According to DFT (r2SCAN), Li2TlTaS4 (I-42m) has a mh* (ab plane) of 0.59 m_e and a mh* along c of 1.1 m_e. According to DFT (r2SCAN), Mg3AuGa (C2/m) has a ⟨V_Bader⟩(Mg) of 7.3 Å^3, a ⟨V_Bader⟩(Au) of 39.9 Å^3 and a ⟨V_Bader⟩(Ga) of 36.6 Å^3. At the r²SCAN+U level, PaGeMoO6 (P-31c) shows a Weiss temperature of -35 K. According to DFT (r2SCAN), Sc4P3S (Cmmm) has an optical reflectivity R at 450 nm of 38 %, an optical reflectivity R at 550 nm of 36 %, an optical reflectivity R at 633 nm of 33 % and an optical reflectivity R at 650 nm of 33 %.